DFT results

compound  symmetry  case  method  defect bond length d_Li-Ga from a single-k-point calculation in the 64-site supercell [Å]
diamond-cubic Ge  Fd-3m  Ga_Ge-Li_i pair, exp. lattice, q = 0, C3v  DFT (PBEsol)  2.486